Calculated properties

r2SCAN+rVV10 gives In7Bi3 (Cmmm) a band centre from the Fermi level (filled shells, Bi 6p) of -2.84 eV.
r2SCAN+rVV10 predicts that InNbTe<sub>2</sub> (P-6m2, hexagonal) has a band centre from the Fermi level (filled shells, Te 5s) of -11.38 eV, an electrons per atom (filled shells, Te 5p) of 4.1 and a band centre from the Fermi level (filled shells, Te 5p) of -3.05 eV.
r2SCAN+rVV10 gives La<sub>2</sub>Ag<sub>5</sub>Cl<sub>12</sub> (P-1, triclinic) a band centre from the Fermi level (filled shells, Cl 3p) of -2.84 eV.
r2SCAN+rVV10 predicts that TlCuSbTe<sub>3</sub> (P2<sub>1</sub>/m, monoclinic) has a band centre from the Fermi level (filled shells, Sb 5s) of -8.92 eV, an electrons per atom (filled shells, Sb 5p) of 2.7, an electrons per atom (filled shells, Te 5s) of 1.8, a band centre from the Fermi level (filled shells, Te 5s) of -10.97 eV, an electrons per atom (filled shells, Te 5p) of 4.3 and a band centre from the Fermi level (filled shells, Te 5p) of -2.43 eV.
r2SCAN+rVV10 predicts that AuGaBi<sub>3</sub> (Ima2, orthorhombic) has a band centre from the Fermi level (filled shells, Bi 6s) of -10.93 eV, an electrons per atom (filled shells, Bi 6p) of 3.1 and a band centre from the Fermi level (filled shells, Bi 6p) of -2.79 eV.
DFT (r2SCAN) predicts that Y<sub>3</sub>GaC (Imma, orthorhombic) has a band centre from the Fermi level (filled shells, C 2p) of -2.00 eV.
DFT (r2SCAN) gives Y<sub>4</sub>Ge<sub>2</sub>C (Cmce, orthorhombic) a band centre from the Fermi level (filled shells, C 2p) of -2.19 eV.
DFT (r2SCAN) gives ZrSiAs (Pnma, orthorhombic) a band centre from the Fermi level (filled shells, As 4p) of -3.20 eV.
r2SCAN+rVV10 gives Na<sub>3</sub>PaHf<sub>2</sub>Te<sub>6</sub> (P-1, triclinic) a band centre from the Fermi level (filled shells, Te 5s) of -11.92 eV, an electrons per atom (filled shells, Te 5p) of 4.6 and a band centre from the Fermi level (filled shells, Te 5p) of -3.56 eV.
DFT (r2SCAN) gives Y<sub>4</sub>As<sub>3</sub>Se (I4/mmm, tetragonal) a band centre from the Fermi level (filled shells, Se 4p) of -4.84 eV.
DFT (r2SCAN) predicts that Zr<sub>2</sub>CAs (P6<sub>3</sub>/mmc, hexagonal) has a band centre from the Fermi level (filled shells, As 4p) of -2.92 eV.
DFT (r2SCAN) predicts that ZnGe<sub>2</sub>As<sub>3</sub> (Cc, monoclinic) has a band centre from the Fermi level (filled shells, As 4s) of -11.85 eV, an electrons per atom (filled shells, As 4p) of 3.7 and a band centre from the Fermi level (filled shells, As 4p) of -4.05 eV.